DFT results

According to PET-OMat-S (machine-learned potential), LaScFe4 [F-43m] (+3% uniaxial strain along [001], other dimensions held) has an E_strain of 5.383 meV/atom and a uniaxial stress (tension positive) of 3.593 GPa. At the PET-MAD-S 1.6 (machine-learned potential) level, GaN (gallium nitride) shows a lowest ω_opt(Γ) (< 0 if imaginary) of 142.0 cm⁻¹.